Calculated properties

LAK on r²SCAN geometries run on amorphous In-Ga-Zn oxide (In:Ga:Zn = 1:1:2), O atom (bonded to 1 In, 1 Ga and 1 Zn; 3.41 Å from the defect) at an O vacancy (charge +2; the missing O was bonded to 2 In and 2 Zn; nearest metals In at 2.0 Å, Zn at 2.4 Å, In at 2.5 Å, Zn at 3.2 Å and Zn at 3.3 Å) (remark: such values missed their lab check; a learned potential made the glass; includes a lasting rearrangement of the glass) finished: electric quadrupole coupling constant C_Q of the O-17 nucleus = 5.26 MHz
LAK on r²SCAN geometries run on a-InGaZnO4 (cooling rate 3 K/ps), O atom (bonded to 2 In and 1 Zn; 3.20 Å from the defect) at an O vacancy (charge 0; the missing O was bonded to 1 In and 2 Ga; nearest metals Ga at 1.7 Å, In at 1.9 Å, Ga at 2.4 Å, In at 3.3 Å and Ga at 3.4 Å) (remark: such values missed their lab check; a learned potential made the glass) finished: electric quadrupole coupling constant C_Q of the O-17 nucleus = 4.35 MHz
HSE06 on r²SCAN geometries run on amorphous In-Ga-Zn oxide (In:Ga:Zn = 3:1:2), O atom (bonded to 2 In and 2 Zn; 3.01 Å from the defect) at interstitial H (charge -1; as H on metal; nearest metals Zn at 1.7 Å, In at 1.9 Å, Ga at 2.4 Å, Zn at 3.2 Å and In at 3.3 Å) (remark: such values missed their lab check; a learned potential made the glass; usually not the lowest form at this charge) finished: electric quadrupole coupling constant C_Q of the O-17 nucleus = -2.66 MHz
HSE06 on r²SCAN geometries run on amorphous oxide with a metal composition of In:Ga:Zn = 3:1:1, O atom (bonded to 1 In, 1 Ga and 2 Zn at 1.84 to 2.15 Å), defect-free, quenched sample 2 (remark: such values missed their lab check; a learned potential made the glass; the sign means little, as η is near 1) finished: electric quadrupole coupling constant C_Q of the O-17 nucleus = -2.62 MHz
HSE06 on r²SCAN geometries run on amorphous In-Ga-Zn oxide (In:Ga:Zn = 2:2:1), O atom (bonded to 1 In, 1 Ga and 1 Zn; 2.95 Å from the defect) at interstitial H (charge -1; as a hydroxyl; nearest metals Zn at 2.2 Å, In at 2.5 Å, In at 2.6 Å, Ga at 2.7 Å and Zn at 2.7 Å) (remark: such values missed their lab check; a learned potential made the glass; metals trap two of the electrons, and in HSE06 such forms are almost never as stable as charge +1; includes a lasting rearrangement of the glass) finished: electric quadrupole coupling constant C_Q of the O-17 nucleus = 4.60 MHz
r²SCAN run on amorphous In-Ga-Zn oxide (In:Ga:Zn = 4:2:3), O atom (bonded to 2 In and 1 Ga; 3.31 Å from the defect) at an O vacancy holding one H (charge +1; as H on metal; the missing O was bonded to 2 In and 2 Ga; nearest metals Ga at 1.8 Å, Ga at 2.1 Å, In at 2.5 Å, In at 2.5 Å and Zn at 3.2 Å) (remark: such values missed their lab check; a learned potential made the glass) finished: electric quadrupole coupling constant C_Q of the O-17 nucleus = 5.06 MHz, ηQ = 0.49
r²SCAN run on amorphous Ga2O3, O atom (bonded to 3 Ga at 1.87 to 1.98 Å), defect-free, quenched sample 4 (remark: such values missed their lab check; a learned potential made the glass) finished: electric quadrupole coupling constant C_Q of the O-17 nucleus = 4.93 MHz, ηQ = 0.42
r²SCAN run on amorphous In-Ga-Zn oxide (In:Ga:Zn = 2:1:2), O atom (bonded to 4 In; 3.32 Å from the defect) at interstitial H (charge +1; as a hydroxyl; nearest metals Zn at 2.5 Å, Zn at 2.5 Å, Zn at 2.5 Å, In at 2.6 Å and In at 2.7 Å) (remark: such values missed their lab check; a learned potential made the glass; the structure isn't a minimum in HSE06) finished: electric quadrupole coupling constant C_Q of the O-17 nucleus = -2.17 MHz, ηQ = 0.82
r²SCAN run on In-Zn-O in the amorphous phase (In:Zn at. ratio 1:3), O atom (bonded to 2 In and 1 Zn; 3.09 Å from the defect) at an O vacancy holding one H (charge -1; as H on metal; the missing O was bonded to 4 Zn; nearest metals Zn at 1.3 Å, Zn at 1.7 Å, Zn at 1.7 Å, Zn at 2.8 Å and In at 3.3 Å) (remark: such values missed their lab check; a learned potential made the glass; it may ionize in a larger cell; metals trap two of the electrons, and in HSE06 such forms are almost never as stable as charge +1; includes a lasting rearrangement of the glass) finished: electric quadrupole coupling constant C_Q of the O-17 nucleus = 3.94 MHz, ηQ = 0.41
r²SCAN with semicore states run on amorphous In-Ga oxide (In:Ga = 3:1), O atom (bonded to 3 In and 1 Ga at 1.89 to 2.36 Å), defect-free, quenched sample 2 (remark: such values missed their lab check; a learned potential made the glass) finished: electric quadrupole coupling constant C_Q of the O-17 nucleus = -2.45 MHz
r²SCAN run on amorphous oxide with a metal composition of In:Ga:Zn = 1:1:4, O atom (bonded to 1 Ga and 3 Zn; 3.26 Å from the defect) at an O vacancy (charge +2; the missing O was bonded to 1 In, 1 Ga and 1 Zn; nearest metals In at 2.3 Å, Zn at 2.5 Å, Ga at 2.7 Å, In at 3.4 Å and In at 3.5 Å) (remark: such values missed their lab check; a learned potential made the glass) finished: electric quadrupole coupling constant C_Q of the O-17 nucleus = -2.29 MHz, ηQ = 0.08
LAK on r²SCAN geometries run on In-Zn-O in the amorphous phase (In:Zn at. ratio 1:2), O atom (neighbours Zn at 2.04 Å (which has 4 O), Zn at 2.08 Å (4 O), In at 2.19 Å (4 O), In at 2.20 Å (6 O); 2.49 Å from the defect) at an O vacancy (charge +2; the missing O was bonded to 4 In; nearest metals In at 2.4 Å, In at 2.4 Å, In at 2.5 Å, In at 2.7 Å and Zn at 3.0 Å) (remark: such values missed their lab check; a learned potential made the glass; the structure isn't a minimum in HSE06) finished: electric quadrupole coupling constant C_Q of the O-17 nucleus = 4.96 MHz, ηQ = 0.45
LAK on r²SCAN geometries run on amorphous oxide with a metal composition of In:Ga:Zn = 1:3:2, O atom (bonded to 1 In and 2 Ga at 1.84 to 2.14 Å) (the lower in coupling of 2 such), defect-free, quenched sample 5 (remark: such values missed their lab check; a learned potential made the glass) finished: electric quadrupole coupling constant C_Q of the O-17 nucleus = 5.60 MHz
r²SCAN run on amorphous In-Ga-Zn oxide (In:Ga:Zn = 1:4:1), O atom (bonded to 2 Ga and 1 Zn; 3.48 Å from the defect) at interstitial H (charge -1; as a hydroxyl; nearest metals Ga at 2.4 Å, Zn at 2.5 Å, Zn at 2.5 Å, Ga at 2.8 Å and In at 3.0 Å) (remark: such values missed their lab check; a learned potential made the glass; it may ionize in a larger cell; metals trap two of the electrons, and in HSE06 such forms are almost never as stable as charge +1) finished: electric quadrupole coupling constant C_Q of the O-17 nucleus = 5.04 MHz, ηQ = 0.71
r²SCAN with semicore states run on In-Ga-O in the amorphous phase (In:Ga at. ratio 2:1), O atom (bonded to 3 In and 1 Ga at 1.96 to 2.27 Å), defect-free, quenched sample 2 (remark: such values missed their lab check; a learned potential made the glass) finished: electric quadrupole coupling constant C_Q of the O-17 nucleus = -2.40 MHz
LAK on r²SCAN geometries run on Ga-Zn-O in the amorphous phase (Ga:Zn at. ratio 5:1), O atom (bonded to 1 Ga and 2 Zn; 3.41 Å from the defect) at interstitial H (charge -1; as H on metal; nearest metals Zn at 1.7 Å, Ga at 1.7 Å, Zn at 3.1 Å, Ga at 3.2 Å and Zn at 3.2 Å) (remark: such values missed their lab check; a learned potential made the glass; usually not the lowest form at this charge; includes a lasting rearrangement of the glass) finished: electric quadrupole coupling constant C_Q of the O-17 nucleus = 4.55 MHz
LAK on r²SCAN geometries run on amorphous In2O3, O atom (bonded to 4 In; to 3 In without the defect; 2.47 Å from the defect) at interstitial H (charge -1; as H on metal; nearest metals In at 1.9 Å, In at 1.9 Å, In at 2.6 Å, In at 2.6 Å and In at 3.8 Å) (remark: such values missed their lab check; a learned potential made the glass; usually not the lowest form at this charge) finished: electric quadrupole coupling constant C_Q of the O-17 nucleus = -2.36 MHz
LAK on r²SCAN geometries run on In-Ga-O in the amorphous phase (In:Ga at. ratio 1:1), O atom (bonded to 1 In and 2 Ga at 1.83 to 2.15 Å), defect-free, quenched sample 1 (remark: such values missed their lab check; a learned potential made the glass) finished: electric quadrupole coupling constant C_Q of the O-17 nucleus = 5.17 MHz
r²SCAN run on amorphous In-Ga-Zn oxide (In:Ga:Zn = 4:1:1), O atom (bonded to 3 In and 1 Ga; 3.36 Å from the defect) at interstitial H (charge -1; as a hydroxyl; nearest metals In at 2.4 Å, In at 2.5 Å, In at 2.8 Å, In at 2.9 Å and In at 2.9 Å) (remark: such values missed their lab check; a learned potential made the glass; it may ionize in a larger cell; metals trap two of the electrons, and in HSE06 such forms are almost never as stable as charge +1; includes a lasting rearrangement of the glass) finished: electric quadrupole coupling constant C_Q of the O-17 nucleus = 1.15 MHz, ηQ = 0.88
r²SCAN run on amorphous In-Zn oxide (In:Zn = 1:5), O atom (neighbours Zn at 1.90 Å (which has 4 O), Zn at 2.00 Å (4 O), Zn at 2.00 Å (3 O), In at 2.37 Å (6 O); 3.14 Å from the defect) at interstitial H (charge -1; as H on metal; nearest metals Zn at 1.7 Å, Zn at 1.9 Å, Zn at 2.3 Å, Zn at 2.6 Å and Zn at 3.1 Å) (remark: such values missed their lab check; a learned potential made the glass; usually not the lowest form at this charge) finished: electric quadrupole coupling constant C_Q of the O-17 nucleus = 5.50 MHz, ηQ = 0.24
r²SCAN with semicore states run on amorphous In-Ga-Zn oxide (In:Ga:Zn = 1:2:1), O atom (bonded to 3 In and 1 Ga at 2.06 to 2.37 Å), defect-free, quenched sample 4 (remark: such values missed their lab check; a learned potential made the glass) finished: electric quadrupole coupling constant C_Q of the O-17 nucleus = -2.96 MHz
HSE06 on r²SCAN geometries run on amorphous oxide with a metal composition of In:Ga:Zn = 2:1:1, O atom (bonded to 1 In and 2 Ga at 1.82 to 2.21 Å), defect-free, quenched sample 1 (remark: such values missed their lab check; a learned potential made the glass) finished: electric quadrupole coupling constant C_Q of the O-17 nucleus = 5.23 MHz
HSE06 on r²SCAN geometries run on amorphous oxide with a metal composition of In:Ga:Zn = 10:1:1, O atom (bonded to 2 In and 2 Zn at 2.02 to 2.20 Å), defect-free, quenched sample 3 (remark: such values missed their lab check; a learned potential made the glass; the sign means little, as η is near 1) finished: electric quadrupole coupling constant C_Q of the O-17 nucleus = 2.49 MHz